Calculations on ordered GaSb0.25As0.75 (P-43m) with HSE06 yield a Nv*K* (electrons, HSE06) of 0.9, a HSE06 electron effective mass along the lightest direction of 0.07 m_e, a maximum eigenvalue of the electron effective mass tensor at the HSE06 level of 0.07 m_e, a minimum vertical separation between the two lowest conduction bands near the CBM (HSE06) of 1 eV, an assured HSE06 conduction-band complexity factor of 0.9 and an assured m*_DOS,e (HSE06) of 0.06 m_e. Calculations on GeSe (P3m1) with HSE06 yield a Nv*K* (electrons, HSE06) of 4.6, a HSE06 electron effective mass along the lightest direction of 0.26 m_e, a maximum eigenvalue of the electron effective mass tensor at the HSE06 level of 0.33 m_e, a minimum vertical separation between the two lowest conduction bands near the CBM (HSE06) of 2.71 eV, an assured HSE06 conduction-band complexity factor of 3.1 and an assured m*_DOS,e (HSE06) of 0.74 m_e. Calculations on CaTe (calcium telluride) (P63/mmc) with HSE06 yield a Nv*K* (electrons, HSE06) of 4, a HSE06 electron effective mass along the lightest direction of 0.37 m_e, a maximum eigenvalue of the electron effective mass tensor at the HSE06 level of 0.68 m_e, a minimum vertical separation between the two lowest conduction bands near the CBM (HSE06) of 0.07 eV, an assured HSE06 conduction-band complexity factor of 4 and an assured m*_DOS,e (HSE06) of 1.11 m_e. With HSE06, we obtain for BeGaNS (R3m) a Nv*K* (electrons, HSE06) of 1, a HSE06 electron effective mass along the lightest direction of 0.23 m_e, a maximum eigenvalue of the electron effective mass tensor at the HSE06 level of 0.23 m_e, an assured HSE06 conduction-band complexity factor of 1, an assured m*_DOS,e (HSE06) of 0.23 m_e and a min[E_CB2(k) − E_CB1(k)] for k near the CBM (HSE06, up to 5 eV) of 4.56 eV.